Crystal  Space group  Functional  Volume per atom [Å³/atom]
Rb2KAsCl3F3  Fmm2  SevenNet-l3i5+D3(BJ) (machine-learned potential)  25.1
Cd2BiSbGa2S8  C2, #5  SevenNet-0 (machine-learned potential)  26.8
In3Al2NAs4  R3m, #160  DFT-PBEsol  23.3
Cs2PtCl5F  I4mm  PET-MAD-S 1.6 (machine-learned potential)  29.5
TlGeF3  P2_1/m, #11  rev-vdW-DF2  19.7
ordered Hf0.5Zr0.5O2  Pc, #7  DFT-PBEsol  11.1
ordered Ga0.25Al0.75Sb  Pm, #6  DFT (LDA)  28.2
CoNi2Si6  Immm, #71  MACE-MPA-0 (machine-learned potential)  13.2
Sr4Hf4Pb4BiAs  P1, #1  AM05  28.5
ordered AlP0.5Sb0.5  R3m, #160  DFT-r2SCAN  24.8
ordered Ge0.5Si0.5P  Cm, #8  MACE-MPA-0+D3(BJ) (machine-learned potential)  20.0
La3ThZn2  Fmm2, #42  DFT-r2SCAN  28.0
SnSi3CGe3  Amm2  MACE-MPA-0 (machine-learned potential)  20.1
Al3GaAs2Sb2  P3m1, #156  DFT-PBEsol  25.9
ScBiSb2Se3Te3  Pm, #6  DFT-PBE  32.0
Zn2ScGa3O8  R-3m, #166  MACE-MPA-0+D3(BJ) (machine-learned potential)  11.0